compound  system  functional  remark  result
hydroxylated monoclinic HfO2(-111) surface (2.3 terminal OH/nm², 2.3 bridging OH/nm²)  C atom (bonded to 4 C) of intact adsorbed tBuCOOH, adsorbate coverage of 0.76 per nm²  HSE06 ΔSCF on r²SCAN+rVV10 geometries  its lab check passed, but had no case like this; at best metastable, as a reacted form is lower  C 1s core-level binding energy (CLBE, from the surface's pre-adsorption vacuum level, aligned to one measured peak) 290.82 eV
β-Si3N4 (0001) surface without adsorbates  C atom (in C2H3O; bonded to 3 H and C) of reacted acetic acid (split into C2H3O (on N and Si) and OH (on Si)), adsorbate coverage of 0.67 per nm²  PBEsol ΔSCF on r²SCAN+rVV10 geometries  its lab check passed, but had no case like this; the surface is metastable, as it has a lower form; other products may be lower  C 1s core-level binding energy (CLBE, from the surface's pre-adsorption vacuum level, aligned to one measured peak) 291.17 eV
am-SiO2 with a surface OH concentration of 4.1 per nm²  C atom (in C3H7Cl2Si; bonded to 2 H, C and Si) of the adsorbed product of the step O-H* + Si(nPr)Cl3 → O-Si(nPr)Cl2* + HCl, adsorbate coverage of 0.69 per nm²  HSE06 ΔSCF on r²SCAN+rVV10 geometries  its lab check passed, but had no case like this; one small patch, and a learned potential made the glass; the surface is metastable, as it has a lower form; the product may have lower forms  C 1s core-level binding energy (CLBE, from the surface's pre-adsorption vacuum level, aligned to one measured peak) 290.14 eV
(0001) face of ruthenium with 25% of its hcp hollows filled by oxygen in a 2×2 superstructure  C atom (bonded to H and 2 C, and to Ru of the surface; C-C 1.42 to 1.46 Å, C-surface Ru 2.36 Å) of intact adsorbed thiophene, adsorbate coverage of 0.99 per nm²  RPBE ΔSCF on r²SCAN+rVV10 geometries  its lab check passed, but had no case like this; partly dissociated, with a bond stretched by over 18%; a bond of the surface opens  carbon 1s electron binding energy below the Fermi level after calibration against a single experimental peak 284.43 eV
bare Ir(111) slab  C atom (bonded to 3 H and N; one of 6 alike) of intact adsorbed HfCp(NMe2)3, adsorbate coverage of 0.98 per nm²  RPBE ΔSCF on r²SCAN+rVV10 geometries  its lab check passed, but had no case like this  carbon 1s electron binding energy below the Fermi level after calibration against a single experimental peak 285.27 eV
pristine TiN (100) facet  C atom (in C3H7Cl2Si; bonded to 2 H, C and Si) of reacted Si(nPr)Cl3 (split into C3H7Cl2Si (on Ti) and Cl (on Ti)), adsorbate coverage of 0.86 per nm²  PBEsol ΔSCF on r²SCAN+rVV10 geometries  its lab check passed, but had no case like this; other products may be lower; the hole is probably overscreened in this small cell; a charge-transfer final state, so the main line may lie higher  carbon 1s electron binding energy below the Fermi level after calibration against a single experimental peak 284.53 eV
gaseous (1,5-cyclooctadiene)(ethylcyclopentadienyl)iridium (Ir(EtCp)(cod))  C atom (bonded to 2 H and 2 C; C-C 1.50 to 1.52 Å), molecule in vacuo  RPBE ΔSCF on r²SCAN+rVV10 geometries  its lab check passed, but lacked some of these elements  E_B(C 1s) (E_vac = 0, calibrated to one experimental line) 290.56 eV; C 1s binding energy shift relative to C bonded to 4 H in gas-phase CH4 -0.28 eV
clean (100) surface of silicon with p(2×2) ordering of buckled dimers  C atom (in C3H9Si; bonded to 3 H and Si; one of 3 alike) of the adsorbed product of the step SiMe3(NMe2) → SiMe3* + NMe2*, adsorbate coverage of 0.85 per nm²  r²SCAN ΔSCF on r²SCAN+rVV10 geometries  its lab check passed, but had no case like this; the product may have lower forms  C 1s core-level binding energy (CLBE, from the surface's pre-adsorption vacuum level, aligned to one measured peak) 289.24 eV
clean Si-Co-Si trilayer-terminated CoSi2(111)  C atom (bonded to 2 H, N and C; one of 4 alike) of intact adsorbed Zr(NEtMe)4, adsorbate coverage of 0.91 per nm²  RPBE ΔSCF on r²SCAN+rVV10 geometries  its lab check passed, but had no case like this  carbon 1s electron binding energy below the Fermi level after calibration against a single experimental peak 285.65 eV
Si0.5Ge0.5(100)-(2×1), with one H on each dimer atom  C atom (in C4H12HfO4; bonded to 3 H and O; C-O 1.40 Å; one of 3 alike) of reacted Hf(OMe)4 (inserted into a surface Ge-Si bond), coverage 0.82 per nm²  r²SCAN ΔSCF on r²SCAN+rVV10 geometries  its lab check passed, but had no case like this; one random arrangement of the alloy; other products may be lower  C 1s core-level binding energy (CLBE, from the surface's pre-adsorption vacuum level, aligned to one measured peak) 291.20 eV
amorphous Al2O3 bearing 7.2 fluorine atoms per square nanometer  C atom (bonded to H and 2 C; one of 5 alike) of intact adsorbed aniline, adsorbate coverage of 0.90 per nm²  HSE06 ΔSCF on r²SCAN+rVV10 geometries  its lab check passed, but had no case like this; one small patch, and a learned potential made the glass; the surface is metastable, as it has a lower form; a bond of the surface opens  C 1s core-level binding energy (CLBE, from the surface's pre-adsorption vacuum level, aligned to one measured peak) 290.96 eV
Mo(110), with half a layer of O in threefold hollows (2×1)  C atom (in C8H10O2Ru; bonded to 3 C and Ru; one of 2 alike) of reacted tricarbonyl(2,3-dimethylbutadiene)ruthenium (split into C8H10O2Ru (on Mo and O) and CO (on Mo)), coverage 0.89 per nm²  RPBE ΔSCF on r²SCAN+rVV10 geometries  its lab check passed, but had no case like this; other products may be lower  carbon 1s electron binding energy below the Fermi level after calibration against a single experimental peak 284.84 eV